Computed values

LuRhSn (P$\bar{6}$2m, hexagonal) by HSE12s → calculated band gap 0.0 eV
NbIr3 (P63/mmc), (0001) surface, 8.9 Å film by HSEsol → calculated band gap 0.0 eV
Ir2Rh (Immm), (001) surface, 16.2 Å film by HISS → calculated band gap 0.0 eV
Y$_3$MnAl$_3$Ge$_2$ (P$\bar{6}$2m, hexagonal) by HISS (remark: not the ground state) → calculated band gap 0.0 eV
Ga3Al2N2P3 (Cm), (010) surface, 3.6 Å film by hybrid DFT (HSE06) → calculated band gap 3.2 eV
Co2Pt2Cu (Imm2), (010) surface, 5.4 Å film by GAM → calculated band gap 0.0 eV
Pb$_2$SnS$_3$ (Immm, orthorhombic) by hybrid DFT (HSE06) → calculated band gap 0.4 eV
Sc$_3$CoAl$_3$Sn$_2$ (10$\bar{1}$0) (P$\bar{6}$2m, hexagonal), 18.0 Å thick by r2SCAN+rVV10 → calculated band gap 0.0 eV